{"formula": "OOH on (CH3)3CN-precovered Mo(110) (2.9 (CH3)3CN/nm²)", "case": "simulation cell of 1.75 nm² in the surface plane", "xc": "rev-vdW-DF2", "remark": "an adsorbed state may be short-lived; only a state on top of the layer, and a chemisorbed one may have been missed", "internal O-O bond length of the adsorbate [Å]": 1.39, "O–H bond length in the adsorbate [Å]": 0.98}